DFT results

compound  space group  system  theory  result
PdCo₂Sn₄  #12  biaxial ε_∥ = +0.8%, (100) plane  r2SCAN  longest distance from Sn to its first shell of neighbours 3.247 Å; strain normal to the (100) plane -0.731 %
Sn₃Pb₃STe₅  #8  biaxial ε_∥ = -0.8%, (001) plane  HSE06  longest distance from Sn to its first shell of neighbours 3.660 Å; strain normal to the (001) plane 0.455 %
ZnSnSCl₂  #63  under uniaxial strain of -1.6% in the [001] direction  r2SCAN+rVV10  longest distance from Sn to its first shell of neighbours 2.831 Å; mean transverse strain 0.581 %
Sn₂TiTe₂Se₄  #12  biaxial ε_∥ = -2%, (001) plane  r2SCAN+rVV10  longest distance from Sn to its first shell of neighbours 2.890 Å; strain normal to the (001) plane 3.555 %